Computed values

Crystal & System & Theory & Remark & Shortest distance from the molecule's O to the surface's Ni [Å] & Shortest distance from the molecule's Mo to the surface's Si [Å] & Shortest distance from the molecule's O to the surface's Si [Å] & Height of the precursor's Mo above the undisturbed layer's top heavy atom [Å] & Net Bader charge of the adsorbed molecule [e] \\
\hline
clean (010) surface of orthorhombic NiSi (Pnma, b < a and b < c) & MoO2Cl2 adsorbed on a full inhibitor layer of aniline (bound by aniline → C6H6N* + H*; 2.7 per nm²), less one molecule per cell,, lateral cell area: 1.13 nm² & r²SCAN+rVV10 & the slab has a lower form & 2.02 & 2.42 & 1.65 & -2.5 & -1.78 \\